Simulation summary

1. hexagonal ZrSn2 [P6_422]: vdW-DF-cx average DOS within approximately ±0.2 eV of the Fermi level 0.438 states/eV per atom
2. orthorhombic Sc5Bi [Cmmm]: PBEsol average DOS within approximately ±0.2 eV of the Fermi level 1.557 states/eV per atom, Voigt–Reuss–Hill shear modulus 29.55 GPa, isotropic Young's modulus in the Voigt–Reuss–Hill (VRH) scheme 76.42 GPa, polycrystalline Poisson's ratio ν (Hill average) 0.293, polycrystalline longitudinal sound velocity 4.422 km s⁻¹, polycrystalline transverse sound velocity 2.392 km s⁻¹
3. cubic Tm3PbB [Pm-3m]: r2SCAN average DOS within approximately ±0.2 eV of the Fermi level 2.102 states/eV per atom, degree of spin polarisation around EF -84.19 %, largest local magnetic moment (spin contribution) 1.706 μB
4. orthorhombic ScBN2 [Aem2]: rev-vdW-DF2 average DOS within approximately ±0.2 eV of the Fermi level 0.050 states/eV per atom
5. monoclinic Fe3CoMn2 [C2/m], ε_biax = -0.8% in the (001) plane: HSEsol average DOS within approximately ±0.2 eV of the Fermi level 0.400 states/eV per atom, degree of spin polarisation around EF -49.98 %, largest local magnetic moment (spin contribution) 3.495 μB
6. monoclinic Co6SiGe3 [Cm], -3.6% uniaxial deformation along [001], cell otherwise fixed: r2SCAN (remark: doubtful: the average over energy may be far from the value at the Fermi level itself, and can even change the other way) average DOS within approximately ±0.2 eV of the Fermi level 0.370 states/eV per atom
7. tetragonal Ru3Pt2NiAl2 [P4/mmm], +5.4% shear deformation between [001] and [110]: mBEEF average DOS within approximately ±0.2 eV of the Fermi level 0.925 states/eV per atom
8. monoclinic SnGe [C2/m], ε_biax = -3.6% in the (010) plane: r2SCAN average DOS within approximately ±0.2 eV of the Fermi level 0.360 states/eV per atom
9. tetragonal Co3NiCu2 [P4mm], ε_biax = +0.5% in the (001) plane: LDA average DOS within approximately ±0.2 eV of the Fermi level 1.014 states/eV per atom, degree of spin polarisation around EF -63.64 %, largest local magnetic moment (spin contribution) 1.535 μB
10. monoclinic TaTi2Se6 [C2/m], ε_biax = -2.4% in the (001) plane: HSE06+D3(BJ) average DOS within approximately ±0.2 eV of the Fermi level 0.292 states/eV per atom, total energy per atom referenced to zero strain 7.321 meV/atom, mean in-plane stress σ∥ (positive = tensile) -2.322 GPa
11. tetragonal CoNi2Zn [P4/mmm]: PBEsol average DOS within approximately ±0.2 eV of the Fermi level 0.878 states/eV per atom, Fermi velocity averaged over the Fermi surface 3.008 10⁵ m/s, degree of spin polarisation around EF -57.38 %, Voigt–Reuss–Hill shear modulus 91.48 GPa, isotropic Young's modulus in the Voigt–Reuss–Hill (VRH) scheme 237.4 GPa, second-order elastic constant C11 334.1 GPa
12. cubic Sc3InO [Pm-3m], +1.5% uniaxial deformation along [111], cell otherwise fixed: OFR2 average DOS within approximately ±0.2 eV of the Fermi level 0.681 states/eV per atom, total energy per atom referenced to zero strain 2.156 meV/atom, applied uniaxial stress (σ > 0 for tension) 2.873 GPa
13. tetragonal YSi2: r2SCAN+D3(BJ) average DOS within approximately ±0.2 eV of the Fermi level 0.402 states/eV per atom
14. monoclinic Co3Pt2Si5 [C2/m]: LDA average DOS within approximately ±0.2 eV of the Fermi level 0.451 states/eV per atom
15. monoclinic NiMo2Si2 [C2/m], +2% uniaxial deformation along [001]: LDA average DOS within approximately ±0.2 eV of the Fermi level 0.487 states/eV per atom
16. tetragonal Au3TaTe4 [P-42m], ε_biax = +1% in the (001) plane: PBEsol average DOS within approximately ±0.2 eV of the Fermi level 0.122 states/eV per atom, total energy per atom referenced to zero strain 0.928 meV/atom, mean in-plane stress σ∥ (positive = tensile) 0.538 GPa